* ordered Sr₁.₇₅Ca₀.₂₅P [#160]: DFT-HSE06 theoretical band gap 0.00 eV
* ordered Mg₀.₂₅Hg₀.₁₂₅Zn₀.₆₂₅Se [#156]: GW (G0W0@PBEsol) theoretical band gap 1.33 eV
* ordered Mg₀.₈Zn₀.₂O [#139], at 12 GPa: DD-r2SCANH theoretical band gap 6.74 eV
* KNaCd2Bi2 [P4mm]: HISS+SOC theoretical band gap 0.00 eV
* thortveitite-type indium disilicate: PBEsol+D3(BJ) theoretical band gap 2.93 eV
* NaMgAsO₄ [#82]: DFT (LDA) theoretical band gap 3.83 eV
* ordered MgZn₀.₇₅Cd₀.₂₅In [#215]: vdW-DF-cx theoretical band gap 0.00 eV
* Li2YAlO4 [I-42m], on the lattice of Li2LaAlO4: DFT-HSE06 theoretical band gap 6.19 eV
* MgZrRhAl [#216]: WC theoretical band gap 0.57 eV
* YScNi2Al4 [Amm2]: MS2 theoretical band gap 0.00 eV
* ordered W₀.₅Mo₀.₅Ru [#65]: DFT-HSE06 theoretical band gap 0.00 eV
* Al₃PAs₂ [#156], uniaxial strain ε = +1% along [11̄00]: DFT-HSE06 theoretical band gap 2.03 eV
* CdPdAu₆ [#139]: DFT-HSE06 theoretical band gap 0.00 eV
* BaMgS₂ [#59]: DFT-HSE06 theoretical band gap 3.23 eV
* Sc₂OS₂ [#36]: HSE06+D3(BJ) theoretical band gap 2.72 eV
* mercury telluride (HgTe) [#194], cell parameters taken from PbTe: MS0 theoretical band gap 0.00 eV; vs experiment: unstrained HgTe (F-43m): band gap = 0.0 eV (300 K)
* ordered Cs₁.₅K₀.₅LiP [#6], applied [001]–[010] shear of +1.12%: DD-RSH-CAM theoretical band gap 2.00 eV
* Ti3LiAl2 [Cmmm]: DFT-r2SCAN theoretical band gap 0.00 eV
* SnSi₄Ge₂C [#8], (001) plane strained biaxially by -4.5%: DFT-HSE06 theoretical band gap 0.00 eV
* Ba₂Ag₅BiSe₅S [#8]: DFT-HSE06 theoretical band gap 1.61 eV
* HfAuGa [#187]: LDA (VWN) theoretical band gap 0.00 eV
* ordered TaGe₀.₂₅Si₁.₇₅ [#25], cell parameters taken from W₄GeSi₇: HISS theoretical band gap 0.00 eV
* Zr2SiGeO8 [I-4m2], +1% biaxial strain in the (110) plane: DFT-HSE06 theoretical band gap 6.34 eV
* ordered Mg₀.₅Zn₀.₅Zr₃O [#225]: DFT-HSE06 theoretical band gap 0.00 eV
* CaAg₂Se₄ [#88]: DFT-HSE06 theoretical band gap 0.00 eV
* YbLuCo₄ [#119]: DFT-HSE06 theoretical band gap 0.00 eV
* Cd3ZnSe3Te [Pm]: DFT-HSE06 theoretical band gap 1.55 eV
* CsKCaBrI3 [Imm2], on the lattice of CsRbCaBrI3: HISS theoretical band gap 5.09 eV
* RbInSe [Cmcm], +2% uniaxial strain along [010]: optB88-vdW theoretical band gap 0.00 eV
* MgB2F8 [C2/m]: HSE06+D3(BJ) (remark: doubtful) theoretical band gap 10.66 eV
* ordered CaSn₀.₅Ge₀.₅S₂ [#10], cell parameters taken from Ca₂SnGeSe₄: B3LYP theoretical band gap 2.41 eV
* Rb₃TeH [#221], cell parameters taken from K₃TeH: DFT-PBEsol theoretical band gap 2.59 eV